Simulation summary

Crystal; Space group; System; Method; Remark; Result
rhombohedral Ca4N2ClI; R-3m; As_{N} center, 1/8 substitution; PBEsol+D3; doubtful: it includes the strain energy of another functional's geometry; ΔE_sub 1.4 eV
trigonal TlNiGaF6; P312; -; PBEsol+DMFT; -; "largest long-lived d-shell local moment in the paramagnetic state 1.932 Bohr magnetons; largest unscreened (instantaneous) d-shell local moment 1.949 Bohr magnetons"
Ba2Pt3; -; (110)-cut slab, ca. 7 Å thick; GGA-PBEsol; -; "a 5.916 Å; b lattice parameter 8.470 Å; mean nearest-neighbor separation 2.767 Å; vertical distance between the top and bottom atoms 6.500 Å"
tetragonal Ru4Co3NiAl8; I4/mmm; -; PET-OMat-S (machine-learned potential); -; enthalpy of formation -0.7 eV/atom